Simulation summary

Crystal & Symmetry & System & Theory & Remark & Result \\
\hline
HfPdSi & Pnma & neutral antisite Hf on the Pd sublattice (Hf$_{Pd}$), 24-atom supercell, elemental reference states & SCAN+rVV10 & doubtful: it includes the strain energy of another functional's geometry & formation energy 1.93 eV \\
Al$_2$Ga$_3$P$_4$Sb(100) slab & Imm2 & thickness t = 7.9 Å & HSE06 hybrid DFT & - & electron affinity 3.97 eV \\
Al$_3$Ga$_3$N$_7$Sc & Cm & - & DFT (PBEsol) & - & volume 11.4 Å³ per atom \\
Co$_5$CuPt$_6$ & Cmmm & - & DFT (PBEsol) & - & lattice constant a 3.773 Å; lattice constant b 11.37 Å; lattice constant c 7.285 Å; density 16.25 g/cm³; mean distance to the nearest neighbour 2.594 Å; shortest distance between two atoms 2.560 Å \\
CHf$_4$N & I4$_1$md & - & PET-MAD-S 1.6 (machine-learned potential) & without LO-TO splitting & highest zone-center phonon frequency 605 cm⁻¹ \\
Ti4P3 & I-43d & neutral N interstitial, 28-atom cell & OFR2 & - & density of states within about 0.4 eV of the Fermi level 0.646 states/eV per atom \\
AsAuBi$_2$ & R3m & - & HSE06 hybrid DFT & - & density of states within about 0.4 eV of the Fermi level 0.367 states/eV per atom \\
Cl$_6$Cs$_2$NaTi & - & film with its surfaces parallel to the (110) planes, about 11 Å thick, with fluorine in place of the outermost chlorine & HSE06 hybrid DFT & - & ionization potential 4.93 eV \\